[DD-PBE0] diffusion of the B interstitial or interstitialcy along the Σ3 (112)[1-10] symmetric tilt grain boundary in diamond-cubic Si, charge state of the defect: 0 (remark: not checked against measurements; a filled level lies in the conduction band, so the defect's own charge may not be the cell's; its electronic state is unsure): segregation energy ΔE_seg measured from the same defect in the bulk Si lattice (negative = attractive) = -1.16 eV